DFT results

crystal	space group	theory	result
ScBi3O4Se2	Amm2, #38	DFT-PBEsol	Sc–neighbour distance averaged over the 4 closest atoms 2.078 Å
ScIn2Ga3Al6P12	P1	DFT (LDA)	Sc–neighbour distance averaged over the 4 closest atoms 2.488 Å
MgSc4In2HfO12	C2, #5	DFT-PBE	Sc–neighbour distance averaged over the 4 closest atoms 2.045 Å; In–neighbour distance averaged over the 4 closest atoms 2.074 Å
In2Ga2ScAlN6	P1, #1	DFT (LDA)	Sc–neighbour distance averaged over the 4 closest atoms 2.064 Å